crystal  space group  case  functional  remark  enthalpy of formation [eV atom⁻¹]  experimental value
hexagonal Ta2RhAl3  P63/mmc  -  rev-vdW-DF2  -  -0.54  -
monoclinic Ba6SSe3Te2  C2/m  -  AM05  doubtful: it includes the strain energy of another functional's geometry  -1.93  -
YInCu2O4  R-3m  1 + 1 superlattice  r²SCAN  -  -1.98  -
rhombohedral SrIrZn2  R3m  -  TM  doubtful: it includes the strain energy of another functional's geometry  -0.16  -
rhombohedral Sc2N  R-3m  -  r2SCAN+rVV10  doubtful: it includes the strain energy of another functional's geometry  -1.48  -
orthorhombic WBiO4  Pnc2  -  PBEsol  -  -1.72  -
tetragonal Rb2MgSiSe4  I-42m  -  PBEsol  -  -1.02  -
trigonal Cd2HgZn3S6  P3m1  -  HSE06  doubtful: it includes the strain energy of another functional's geometry  -0.72  -
tetragonal silver indium telluride  P-4m2  -  r²SCAN  -  -0.37  AgInTe2 (I-42d): formation enthalpy = -123 kJ/mol
cubic KSrMg4  F-43m  -  r²SCAN  -  0.04  -
orthorhombic ordered Ga0.6Al0.4As0.2Sb0.8  Imm2  -  r²SCAN  -  -0.28  -
monoclinic InSb3Se3Te3  Pm  -  rVV10  -  -0.21  -
monoclinic ordered K2PbSTe0.5Se0.5  Pm  -  LDA  doubtful: it includes the strain energy of another functional's geometry  -0.88  -
rhombohedral Mo2NiAl3  R-3m  -  HSE06  -  -0.37  -
tetragonal Rh2CuAl4  P4/mmm  -  WC  doubtful: it includes the strain energy of another functional's geometry  -0.64  -
monoclinic Ga2Se5  C2/m  -  r2SCAN+D3(BJ)  -  -0.46  -
cubic NaCaAs  F-43m  -  PBEsol  -  -0.84  -
orthorhombic Ba6Sr2CaZn3  Cmm2  -  r2SCAN+SOC  -  -0.07  -
tetragonal NiAg2In  I4/mmm  -  MACE-MPA-0 (machine-learned potential)  -  0.04  -
Li4SrBi2  R-3m  -  PET-OMAD-S (machine-learned potential)  -  -0.70  -
orthorhombic ordered Zr2Si0.5Ge0.5  Imma  -  PET-OMat-S (machine-learned potential)  -  -0.67  -
tetragonal aluminum monoxycarbide  P-4m2  -  PBEsol  -  -1.27  -
cubic ZnY3N  Pm-3m  -  HSE06  -  -0.90  -
IrPt3  Pmmm  -  OFR2  -  0.06  -